| formula | symmetry | case | functional | result |
|---|---|---|---|---|
| InAlO$_{3}$ | No. 12 | - | DFT-PBE | net moment 0.0 μB per atom |
| Ti$_{3}$CuN | No. 63 | - | DFT-r2SCAN | energy of formation -0.9 eV per atom |
| Ru$_{8}$H$_{3}$ | No. 164 | spin-paired calculation | DFT-PBE | density 11.55 g/cm³; cohesive energy 5.46 eV/atom; states at Fermi level 0.69 per eV per atom |
| La$_{3}$MgCo$_{3}$C$_{3}$ | No. 47 | - | DFT-r2SCAN | net moment 0.0 μB per atom |